{"formula": "CsErS2", "sg": "#194", "xc": "r2SCAN and r2SCAN+rVV10", "static k value": 11}
{"formula": "Sc3Ru2Pd", "sg": "#123", "xc": "DFT (r2SCAN)", "SC transition temperature (mu star = 0.10) [K]": 0.00, "SC transition temperature (mu star = 0.16) [K]": 0.00}
{"formula": "Co2Al5", "sg": "#194", "case": "evaluated at temperature T = 600 K", "xc": "DFT (r2SCAN)", "remark": "metallic, and in good metals electrons carry most of the heat; the lattice part leaves out scattering by electrons, so may be too high", "lattice contribution to the thermal conductivity [W m⁻¹ K⁻¹]": 3.8, "isotopically pure κ_ph [W m⁻¹ K⁻¹]": 3.8, "phonon thermal conductivity for a grain size of 100 nm [W m⁻¹ K⁻¹]": 3.2, "lattice thermal diffusivity [mm²/s]": 1.3, "C_V [MJ/(m³ K)]": 2.96, "specific-heat-weighted anharmonic phonon linewidth in percent of frequency": 2.0}
{"formula": "Y2Se2S", "sg": "Cmcm", "xc": "HSE06 with spin–orbit coupling", "thermopower S (undoped, T = 600 K) [μV K⁻¹]": -48, "thermopower S (undoped, T = 900 K) [μV K⁻¹]": -70}
{"formula": "K2Be2Si6O15", "sg": "#36", "xc": "DFT (r2SCAN)", "main Raman peak position [cm⁻¹]": 579, "% of total integrated Raman intensity in the dominant peak": 11, "scattering efficiency of the strongest Raman-active phonon [×10⁻⁹ per cm per sr]": 6.4, "summed Raman efficiency ΣS_i (all peaks) [×10⁻⁹ per cm per sr]": 56, "average electronic permittivity ε_el": 2.34}
{"formula": "SrGa2Se2S2", "sg": "#66", "case": "mobile holes (h⁺)", "xc": "HSE06 with spin–orbit coupling", "thermopower S with 1e+18 carriers/cm³ at 600 K [μV K⁻¹]": 644, "thermopower S with 1e+19 carriers/cm³ at 600 K [μV K⁻¹]": 446, "thermopower S with 1e+20 carriers/cm³ at 600 K [μV K⁻¹]": 252, "thermopower S with 1e+21 carriers/cm³ at 600 K [μV K⁻¹]": 89}
{"formula": "Ba2MgSbAs", "sg": "Cmc21", "case": "at 600 K", "xc": "r2SCAN+rVV10", "median MFP of heat-carrying phonons [nm]": 13, "median phonon group velocity (heat-carrying modes) [km/s]": 1.8, "thermal-conductivity-weighted median phonon lifetime [ps]": 6.2}
{"formula": "Ca4SbPO", "sg": "I4mm", "xc": "DFT (r2SCAN)", "largest longitudinal piezoelectric stress constant [C/m²]": 0.71, "maximum longitudinal piezoelectric coefficient d_33* [pC/N]": 8.5, "largest piezoelectric shear constant d [pC/N]": 8.2, "hydrostatic charge coefficient d_h (absolute value) [pC/N]": 4.8, "effective g_33 along the optimum direction [mV m/N]": 62.9, "largest squared thickness coupling factor [%]": 3.9}
{"formula": "Sr2ZnZrS5", "sg": "Cmc21", "xc": "DFT (r2SCAN)", "static k value": 25}
{"formula": "ordered Sn0.5Ge0.5O2", "sg": "#65", "case": "mobile holes (h⁺)", "xc": "HSE06 with spin–orbit coupling", "thermopower S with 1e+18 carriers/cm³ at 900 K [μV K⁻¹]": 695, "thermopower S with 1e+19 carriers/cm³ at 900 K [μV K⁻¹]": 497, "thermopower S with 1e+20 carriers/cm³ at 900 K [μV K⁻¹]": 302, "thermopower S with 1e+21 carriers/cm³ at 900 K [μV K⁻¹]": 139}
{"formula": "Li14P2O3N6", "sg": "P-3", "xc": "DFT (r2SCAN)", "cell volume per atom [Å^3/atom]": 9}
{"formula": "Sc3GeS2", "sg": "#71", "xc": "DFT (r2SCAN)", "rms vibrational amplitude of S in the a direction at 298 K [angstrom]": 0.075, "rms displacement of S along the b axis at 298 K [angstrom]": 0.074, "root-mean-square displacement of sulfur along the c axis at 298 K [angstrom]": 0.074}